Simulation summary

Crystal  Symmetry  Case  Method  Remark  Result
MgHfZrPd  No. 99  -  PBEsol  -  K$_{0}$ 94 GPa
orthorhombic SiSe2  Ibam  Ru substituting for Si, 1 in 12  SevenNet-l3i5 (machine-learned potential)  doubtful: it includes the strain energy of another functional's geometry  substitution energy E$_{sub}$ 1.62 eV